At the DFT (r2SCAN) level, trigonal Ca₂RaO₃ (P3̄m1) shows a r²SCAN adhesion energy per unit area on silver (111) of 0.36 J m-2, an interfacial energy with Ag(111) (r2SCAN) of 0.94 J m-2 and a wetting ratio W_ad/2γ with Ag(111) (r²SCAN) of 0.20.

At the DFT (r2SCAN) level, CuNbTe2 (P21/m) shows a mass density of 7.53 g/cc, a decomposition energy ΔE_d (compound minus competing phases) of 24 meV per atom, a cohesive energy (E_coh) of 4.12 eV atom⁻¹ and a D(E_F) of 0.34 per eV per atom.

According to r²SCAN+rVV10 with HSE06 band edges, a bcc Nb(110)/stannite Cu₂CdGeTe₄(001) Schottky contact (remark: this method failed a lab check: a barrier's change between two metals on one substrate) has an n-type SBH of 0.202 eV and a p-type SBH of 0.323 eV.

At the DFT (r2SCAN) level, tetragonal GaCu₂BSe₄ (I4̄) shows a modulus of rigidity (G) of 40 GPa and a tensile modulus of 104 GPa.

According to r²SCAN+rVV10, monoclinic Ta₂O₅(100) with a tetragonal RbAgO(101) overlayer has a work of separation of 0.298 J m-2, a shortest distance across the interface of 2.82 Å and an interface dipole of -1.78 eV.

At the DFT (r2SCAN) level, Ti₃Be on a-SiO₂ (remark: a learned potential made the glass) shows an effective metal work function of 3.66 eV, a work function of the separated electrode of 3.46 eV and a work of separation W_sep without relaxation of 3.31 J m-2.

At the r²SCAN+rVV10 level, hexagonal Ru(101̄0) with a CsCl-type NdZn(111) overlayer, coincidence cell 2 shows a work of separation of 4.00 J m-2, a shortest distance across the interface of 2.52 Å and a contact potential difference of -1.17 eV.

According to r²SCAN+rVV10, Im-3m Li(111) on Pnma Ni2Si(101), fit 3 has a work of separation of 2.40 J m-2, a shortest distance across the interface of 2.39 Å and a contact potential difference of -2.10 eV.

At the r²SCAN+rVV10 with HSE06 band edges level, a cubic Mo₃Ga(110)/orthorhombic BaTiO₃(010) Schottky contact (remark: this method failed a lab check: a barrier's change between two metals on one substrate) shows an n-type SBH of 0.113 eV and a p-type SBH of 3.40 eV.

At the r²SCAN+rVV10 with HSE06 band edges level, P63/mmc Ti(0001) on P-4m2 CdZnTe2(100) [zincblende (110)] (remark: this method failed a lab check: a barrier's change between two metals on one substrate) shows an n-type SBH of 0.834 eV and a p-type SBH of 0.695 eV.

According to r²SCAN+rVV10, tetragonal Zr₃GeO₈(101) with an orthorhombic CuSbS₂(001) overlayer has a work of separation of 0.916 J m-2, a shortest distance across the interface of 2.25 Å and an interface dipole of 0.458 eV.

According to r²SCAN+rVV10 with HSE06 band edges, a trigonal MgI₂(0001)/rhombohedral RbLaO₂(0001) heterostructure has a valence band lineup (MgI₂ measured from RbLaO₂) of -3.30 eV and a conduction band lineup (MgI₂ measured from RbLaO₂) of -3.91 eV.

According to r²SCAN+rVV10 with HSE06 band edges, a tetragonal FeGa₃(111)/hexagonal WSe₂(0001) heterostructure has a valence band lineup (FeGa₃ measured from WSe₂) of 0.331 eV and a conduction band lineup (FeGa₃ measured from WSe₂) of -0.164 eV.

According to r²SCAN+rVV10, P4/mmm TiAlN2(001) [rock salt (100)] on P21/c As2Se3(010), fit 2 has a shortest distance across the interface of 2.61 Å and an interface dipole of -2.89 eV.

At the r²SCAN+rVV10 level, cubic LaSn₃(100) with an orthorhombic Ti₉Se₂(010) overlayer shows a work of separation of 1.91 J m-2, a shortest distance across the interface of 2.87 Å and a contact potential difference of -0.507 eV.

According to r²SCAN+rVV10, tetragonal PdS(100) with a tetragonal Ti₅Si₄(001) overlayer has a shortest distance across the interface of 2.32 Å and an interface dipole of -1.56 eV.

According to r²SCAN+rVV10, trigonal AlPO₄(0001) with a hexagonal Ti(0001) overlayer has a shortest distance across the interface of 2.14 Å and an interface dipole of -0.647 eV.

At the r²SCAN+rVV10 level, monoclinic Bi₂In₄S₉(100) with a cubic Rb₂O(111) overlayer shows a work of separation of 0.326 J m-2, a shortest distance across the interface of 3.19 Å and an interface dipole of -3.48 eV.

According to r²SCAN+rVV10, cubic SrS(100) with a tetragonal SrHBr(001) overlayer, coincidence cell 2 has a work of separation of 0.225 J m-2, a shortest distance across the interface of 3.54 Å and an interface dipole of -0.0938 eV.

According to r²SCAN+rVV10, 4H SiC(101̄0) with a cubic LaPd₃(111) overlayer has a shortest distance across the interface of 2.17 Å and an interface dipole of -1.50 eV.

At the r²SCAN+rVV10 level, rhombohedral Bi₂Te₂Se(0001) with a cubic TiRu(111) overlayer (remark: this method failed a lab check: work of separation) shows a work of separation of 2.48 J m-2.

According to r²SCAN+rVV10, Fm-3m SnF3(110) on P42/mnm GeO2(110) has a work of separation of 0.489 J m-2, a shortest distance across the interface of 1.77 Å and an interface dipole of 1.01 eV.

According to a dielectric-dependent hybrid with spin–orbit coupling, Na0.5Ag0.5TaO3/Sr0.5Ca0.5Sn0.25Ti0.75O3 on K0.5Ag0.5TaO3(001) (remark: this method failed a lab check: barrier for electrons) has a conduction band lineup (Sr₀.₅Ca₀.₅Sn₀.₂₅Ti₀.₇₅O₃ measured from Na₀.₅Ag₀.₅TaO₃) of -0.104 eV.

According to r²SCAN+rVV10, orthorhombic Mo₂C(010) with a cubic Nb₃Ge(110) overlayer has a work of separation of 5.43 J m-2, a shortest distance across the interface of 2.08 Å and a contact potential difference of -0.723 eV.